## Ni3GeTe2, sheet, two layers, turned 180°, Te over Ge
MS-B86bl results
electron work function: 4.2 eV

## InSb2Te4, freestanding sheet, two layers, parallel, Te over Sb
r2SCAN+D3(BJ) results
electron work function: 4.6 eV

## GeSnTe2, freestanding sheet, two layers, turned 180°, Sn over Ge
DFT (PBEsol) results
remark: doubtful
electron work function: 4.8 eV

## Ta2CSeTe, sheet
r2SCAN+D3(BJ) results
remark: doubtful
electron work function: 5.1 eV

## TaSe2, sheet, two layers, turned 180°, Se over Se
vdW-DF3-opt2 results
electron work function: 5.0 eV

## Ni2SnTe2, sheet, two layers, turned 180°, Te over Ni
TM results
electron work function: 4.9 eV

## Ga2Mn2Se5, freestanding sheet, two layers, parallel, Se over a deeper Se
r2SCAN meta-GGA results
electron work function: 4.1 eV

## Co2AsTe2, sheet
r2SCAN+rVV10 results
electron work function: 4.8 eV

## AsSe3Sn, freestanding sheet, two layers, parallel, Se over a deeper Se
r2SCAN meta-GGA results
electron work function: 5.1 eV

## NbSeTe, freestanding sheet, two layers, turned 180°, Se over Nb
rev-vdW-DF2 results
remark: doubtful
electron work function: 5.3 eV

## GaInSSe2, freestanding sheet, two layers, turned 180°, Se over In
rev-vdW-DF2 results
remark: doubtful: the k-mesh, or the interpolation on it, may be too coarse
electron work function: 4.3 eV

## HfBiTe, sheet, two layers, turned 180°, Te over Hf
HSE06+D3(BJ) results
remark: doubtful
electron work function: 4.7 eV

## iron(II) chloride, freestanding sheet, two layers, turned 180°, Cl over Cl
DFT-LDA results
electron work function: 5.7 eV

## nickel monotelluride, freestanding sheet, two layers, parallel, Te over a deeper Te
vdW-DF2 results
remark: doubtful
electron work function: 5.0 eV

## PbSe2Sn, freestanding sheet, two layers, turned 180°, Pb over a deeper Se
DFT-LDA results
remark: doubtful
electron work function: 5.5 eV

## GaNi3Te2, freestanding sheet, two layers, turned 180°, Te over Te
r2SCAN+rVV10 results
electron work function: 4.4 eV

## CoSe, sheet, two layers, turned 180°, Se over Se
rVV10 results
electron work function: 4.5 eV

## indium(I) oxide, freestanding sheet, two layers, parallel, In over O
rev-vdW-DF2 results
electron work function: 4.5 eV

## InSb2Se, freestanding sheet
HSE06+D3(BJ) results
remark: doubtful
electron work function: 5.5 eV

## GeSb2Se4, freestanding sheet, two layers, parallel, Se over Se
r2SCAN+rVV10 results
remark: doubtful: the k-mesh, or the interpolation on it, may be too coarse
electron work function: 5.7 eV